- CN on Se's site in free-standing monolayer 2H-MoSe2: rev-vdW-DF2 (remark: not checked against measurements) formation energy when neutral (from graphite, N2 gas and solid Se) 3.08 eV
- Cl adsorbed on Pd(100), 1.6 Cl atoms/nm², most stable site: BEEF-vdW on rescaled rev-vdW-DF2 geometries (remark: the same calculation in rev-vdW-DF2 missed its lab check on pure metals) adsorption energy (Cl taken from gaseous HCl minus ½ H2, negative if exothermic) -0.94 eV
- aqueous cleavage of the Si-N bond of Si(NHSiH3)2(OH)-NHSiH3 (a cluster model of silicon nitride) by NH2OH (by its O), 3 further explicit waters, etchant at 1 mol/L, associative path: ωB97M-V/C-PCM//B3LYP-D4 (remark: this method missed its lab check) Gibbs energy of the third transition state relative to the separated reactants (Si-N breaks, 25 °C) 45.8 kJ/mol, Gibbs energy of the product complex relative to the separated reactants (25 °C) 4.7 kJ/mol
- MgO (Fm-3m), Pd on Mg's site, in its lowest form at each charge: HSE06 (remark: the supercell may bias an open shell's anisotropy; not checked against measurements) slope of the formation energy with tensile biaxial strain in the (001) plane (charge +1, Fermi level at the valence band top, minimum over orientations) -80 meV/%, slope of the formation energy with tensile biaxial strain in the (001) plane (charge +1, Fermi level at the valence band top, maximum over orientations) 15 meV/%, slope of the formation energy with tensile strain under uniaxial stress along [110] (charge +1, Fermi level at the valence band top, minimum over orientations) -38 meV/%, slope of the formation energy with tensile strain under uniaxial stress along [110] (charge +1, Fermi level at the valence band top, maximum over orientations) 7 meV/%
- amorphous Si3N4, surface groups: 4.3 NH2/nm² + 4.3 NH/nm², reaction N-H* + Hf(NMe2)4 → N-Hf(NMe2)3* + HNMe2 (Hf(NMe2)4 = tetrakis(dimethylamido)hafnium) at a full inhibitor layer of methanesulfonic acid (bound by MeSO3H + NH2* → CH3SO3* + NH3; 3.4 per nm²), 1.16 nm² cell, gas at 10 Pa: transition-state theory on optB88-vdW//r²SCAN+rVV10 (remark: not checked against measurements; its edge-sharing tetrahedra may be unusually reactive; one patch of a glass that a learned potential made; the slab has a lower form; with estimated vibrations) Arrhenius activation energy of the reaction from the adsorbed state (250 °C) 2.25 eV, log10 of the rate constant of the reaction from the adsorbed state in s⁻¹ (250 °C) -8.6, log10 of the reaction probability per collision (250 °C) -23.8
- clean TiN (100) facet, reaction Ru(chd)(CO)3 → C9H7O3Ru* + H* (by C-H scission, on the surface's metal atoms; Ru(chd)(CO)3 = tricarbonyl(1,3-cyclohexadiene)ruthenium) at a full inhibitor layer of acetylacetone (enol) (bound by Hacac → C5H7O2* + ½ H2; 3.4 per nm²), 1.78 nm² cell: rev-vdW-DF2//r²SCAN+rVV10 (remark: not checked against measurements; from a constrained structure, not a true saddle; its electronic state is in doubt) activation barrier (from the adsorbed state) 5.27 eV
- otherwise H-covered GaN(0001), reaction SiH4(g) + NH2* → NH(SiH3)* + H2(g) (exchange with a surface group; the two bonds swap partners) at a surface Ga atom, H on three top atoms in four, a neighbouring Ga bears H, 1.05 nm² cell: r²SCAN+rVV10 (remark: the surface rearranged as it relaxed) length of the new Si-N bond in the product 1.69 Å
- initially clean monoclinic HfO2(-111) with 5.3 O per nm² each replaced by 2 Br, reaction O(surface) + 2 HBr(g) → 2 Br(surface) + H2O(g), 1.31 nm² cell: RPBE//r²SCAN+rVV10 (remark: not checked against measurements; a rebuilt layer, which a real surface needn't reach) mean reaction energy (from zero up to this coverage) -0.20 eV, mean reaction energy (from 3.1 per nm² up to this coverage) 0.41 eV